Calculations on the reaction N-AlEt2* + H → N-AlEt(CH2CH2)* + H2 (hydrogen abstraction by a radical; following N-H* + AlEt3 → N-AlEt2* + C2H6; the grafted Al is bonded to one N and one NH2 of the surface) on AlN(10-10) with every surface Al capped by one NH<sub>2</sub> and every surface N by one H (computational cell spanning 0.93 nm^2) with rev-vdW-DF2//r2SCAN+rVV10 (remark: not checked against measurements; no other adsorption site was searched) yield an adsorption energy before reaction (negative if bound) of -0.07 eV.
With PBE0-D3(BJ)//ωB97X-D3(BJ), we obtain for the gas-phase dissociative electron attachment e⁻ + TaCl4(OEt) → TaCl4 + OEt⁻ (remark: not checked against measurements) a thermochemical threshold energy at 0 K of 2.48 eV.
With ωB97M-V//r2SCAN+rVV10, we obtain for the reaction NH2* + MeSH → SMe* + NH3 (MeSH = methanethiol) on non-crystalline Si<sub>3</sub>N<sub>4</sub> with 4.3 surface NH<sub>2</sub> and 4.3 surface NH per square nanometer (1.16 nm² periodic slab model) (remark: r2SCAN+rVV10 missed its lab check on barriers; its edge-sharing tetrahedra may be unusually reactive; one patch of a glass that a learned potential made; the slab has a lower form) an activation barrier (from the adsorbed state) of 1.14 eV and a transition-state energy (relative to the separated reactants) of 0.56 eV.
With ωB97X-D3(BJ), we obtain for gaseous MoO(OSiH2OSiH2OSiH2F)F3 a dipole moment of 3.09 D.
With r²SCAN, we obtain for Zn substituting for Ga at the As core of a 90° Shockley partial in GaAs [F-43m, cubic] (Burgers vector 1/6⟨112⟩, line along ⟨110⟩, glide plane (111), core structure: glide set, with the double-period reconstruction, one defect per 16.0 Å of line) (remark: this method missed its lab check in Si; includes the potential of a charged line, which depends on the cell) a binding energy to the dislocation (positive if they attract, charge -1) of 0.54 eV.
With HSE06 on r2SCAN geometries, we obtain for an In atom (bonded to 5 O; 2.77 Å from the defect) at interstitial H (charge -1; as a hydroxyl; nearest metals Ga at 2.5 Å, In at 2.6 Å, In at 2.8 Å, In at 2.9 Å and In at 3.0 Å) in amorphous In-Ga oxide (In:Ga = 1:1) (remark: such values missed their lab check, which had only other elements; a learned potential made the glass; metals trap two of the electrons, and in HSE06 such forms are almost never as stable as charge +1; includes a lasting rearrangement of the glass; the sign means little, as η is near 1) a quadrupole coupling C_Q of ¹¹⁵In of -292 MHz.
Calculations on Si randomly substituted for Cu in Cu [Fm-3m, cubic] (concentration of 5.8 per 100 host sites) with GGA-PBEsol yield a typical distance from Si to the nearest Si of 3.32 Å, a typical distance from Si to the nearest Cu of 2.47 Å and a typical distance from Cu to the nearest Cu of 2.51 Å.
Calculations on dissociation of adsorbed CN into adsorbed C and N atoms on the Si/Ti-terminated Ti<sub>5</sub>Si<sub>3</sub>(0001) surface with harmonic transition-state theory on rev-vdW-DF2 (remark: this method missed its lab check on barriers; the program warned about an electronic state; a lower minimum than the products' lies just after the saddle) yield a log10 of the backward rate constant in s⁻¹ (300 °C, per site at unit coverages) of -12.4.
With PBE0-D3(BJ)//ωB97X-D3(BJ), we obtain for the reactant complex of the gas-phase protolysis AlCl3 + HN(CH3)2 → Al(N(CH3)2)Cl2 + HCl (singlet) (remark: not checked against measurements) an enthalpy at 298 K relative to the separated reactants of -181.8 kJ/mol.
With transition-state theory on r2SCAN+rVV10, we obtain for the reaction O-H* + HfCl4 → O-HfCl3* + HCl at a full inhibitor layer of trimethoxy(propyl)silane (bound by Si(nPr)(OMe)3 + H* → SiC5H13O2* + CH4O; 1.8 per nm²) on TiN(111) ending in a complete oxygen layer at the would-be nitrogen sites, with every third O atom bonded to H (1.62 nm² slab cell, gas phase at 10 Pa) (remark: not checked against measurements; an unconfirmed saddle; other bonds change too; the separated products may be too high; with estimated vibrations) a log10 of the net rate per site in s⁻¹, ignoring competing reactions (150 °C) of -1.5, a log10 of the net rate per site in s⁻¹, ignoring competing reactions (250 °C) of -1.6 and a log10 of the net rate per site in s⁻¹, ignoring competing reactions (350 °C) of -1.6.
Calculations on Ge on Al's site in In3AlAs4 [P-43m] (an ordered alloy) with r2SCAN+rVV10 with HSE06 band edges (remark: this method missed its lab check) yield a highest stable charge of 1 e and a lowest stable charge of 0.00 e.
With HSE, we obtain for the (Al<sub>Zn</sub> + V<sub>Zn</sub>) complex in wurtzite ZnO [P6<sub>3</sub>mc, hexagonal] (minimum-energy configuration at every charge state) (remark: its two charges lie on unlike sites or axes; not checked against measurements) a transition level above valence band (+1/0) of 0.43 eV, a pressure coefficient of the transition level's height above the valence band (+1/0) of -18 meV/GPa and a pressure coefficient of the transition level's depth below the conduction band (+1/0) of 34 meV/GPa.
Calculations on the surface reaction of acac ligands with adsorbed N<sub>2</sub>H<sub>4</sub> to adsorbed Hacac and NH<sub>2</sub>NH on Ni(111) (Hacac: acetylacetone (enol), acac: acetylacetonate) with harmonic transition-state theory on optB88-vdW//rev-vdW-DF2 (remark: the same calculation in rev-vdW-DF2 missed its lab check on barriers) yield a log10 of the forward rate constant in s⁻¹ (200 °C, per site at unit coverages) of 8.9, a log10 of the forward rate constant in s⁻¹ (300 °C, per site at unit coverages) of 9.5, a log10 of the forward rate constant in s⁻¹ (400 °C, per site at unit coverages) of 9.9 and a log10 of the backward rate constant in s⁻¹ (300 °C, per site at unit coverages) of 9.2.
With B3LYP-D4/C-PCM, we obtain for the fifth intermediate in the aqueous cleavage of the Si-N bond of Si(NH2)3-NHSiH3 (a cluster model of silicon nitride) by HF with H3PO4 (3 further explicit waters, etchant at 1 mol/L, its parts already together, associative path; at this point: adduct) a Si-N distance (bond to the leaving group) of 1.939 Å.
With r²SCAN, we obtain for wurtzite-type AlN with calcium substituted on 16.7% and titanium on 16.7% of the cation sites (fully relaxed, single Al<sub>32</sub>Ca<sub>8</sub>Ti<sub>8</sub>N<sub>48</sub> SQS) (remark: the same calculation in r2SCAN+rVV10 missed its lab check) an optical permittivity perpendicular to c of 5.14 and an optical permittivity along c of 5.33.
Calculations on N on O's site in amorphous In-Ga-Zn oxide (In:Ga:Zn = 3:2:1) (at an O site originally bonded to Ga at 1.85 Å, Ga at 1.88 Å, In at 2.20 Å, Fermi level at the conduction band minimum, against ½N2 and ½O2) with HSE06 (relaxed in HSE06) (remark: a learned potential made the glass; not checked against measurements, and a related check on crystals missed; one site in one model) yield a formation energy (charge +1) of 5.41 eV, a formation energy (charge 0) of 4.54 eV and a formation energy (charge -1) of 4.09 eV.
Calculations on a neutral C atom on As's site in bare GaAs(111)B-(2×2) (1.66 nm² simulation cell) with r2SCAN+rVV10 (remark: this method missed its lab check) yield a segregation energy from the fifth atomic layer to an adatom's place (negative if favourable) of 0.26 eV, a segregation energy from the fifth atomic layer to the top atomic layer (a site that bears an adatom) (negative if favourable) of 0.11 eV, a segregation energy from the fifth atomic layer to the top atomic layer (a threefold site) (negative if favourable) of 0.19 eV and a segregation energy from the fifth atomic layer to the third atomic layer (negative if favourable) of -0.30 eV.
Calculations on gaseous TaMeCl3⁺ (singlet, cation of: trichloro(methyl)tantalum) with ωB97X-D3(BJ) yield a zero-point energy of 1.067 eV, a lowest harmonic wavenumber of 110 cm-1 and a highest harmonic wavenumber of 3119 cm-1.
Calculations on the aqueous cleavage of the Si-N bond of Si(NHSiH3)(OSiH3)(OH)-NHSiH3 (a cluster model of silicon oxynitride) by HF with H3O⁺ (3 further explicit waters, etchant at 1 mol/L, its parts already together, an alternative to the lowest path found, associative path) with ωB97M-V/SMD//B3LYP-D4 (remark: this method missed its lab check; rough, as a constrained structure stands in for a saddle; ωB97M-V's Si-N barriers are far below those from measured etch rates) yield a Gibbs energy barrier at 25 °C (largest rise from the reactants or any minimum reached first) of 28.8 kJ/mol.
Calculations on *SiBr<sub>4</sub> → *SiBr<sub>3</sub> + *Br on t-WSi<sub>2</sub>(112) (tetragonal phase, Si-terminated) with harmonic transition-state theory on r2SCAN+rVV10//rev-vdW-DF2 (remark: the same calculation in rev-vdW-DF2 missed its lab check on barriers) yield a log10 of the forward rate constant in s⁻¹ (200 °C) of 8.5, a log10 of the forward rate constant in s⁻¹ (300 °C) of 9.4, a log10 of the forward rate constant in s⁻¹ (400 °C) of 10.0, a log10 of the backward rate constant in s⁻¹ (300 °C, per site at unit coverages) of -7.1 and a log10 of the reaction probability per collision from the gas (300 °C) of -2.9.
Calculations on [1-10](112) slip in NbP [I4<sub>1</sub>md, tetragonal] (interlayer distance across the slip plane: 1.82 Å) with r²SCAN yield a slip vector length of 4.724 Å.
With ωB97M-V//r2SCAN+rVV10, we obtain for MoO2Cl2 adsorbed on a full inhibitor layer of 1,2-ethanedithiol (bound by ethanedithiol + OH* → C2H5S2* + H2O; 2.7 per nm²), less one molecule per cell, on a-Al<sub>2</sub>O<sub>3</sub> (7.2 OH/nm²) (1.11 nm² periodic slab model) (remark: not checked against measurements; one patch of a glass that a learned potential made; the slab has a lower form) a molecular adsorption energy (negative if bound) of -1.41 eV.
Calculations on [Mn(OH)<sub>2</sub>(H<sub>2</sub>O)<sub>4</sub>] dissolved in water (octahedral, S = 5/2) with ωB97M-V/SMD//B3LYP-D4 with 12 explicit outer waters yield a mean total intrinsic atomic orbital charge on the outer waters of -0.11 e.
Calculations on Cu in place of one Ir atom 0.6 Å below the Si-terminated IrSi(011) surface (axes b < a < c) with RPBE on rescaled rev-vdW-DF2 geometries (remark: the same calculation in rev-vdW-DF2 missed its lab check on pure metals) yield a substitution energy (Cu taken from solid Cu, Ir returned to solid Ir) of 0.67 eV and a segregation energy (from the like site 3.5 Å deep, negative if this site is favored) of -0.04 eV.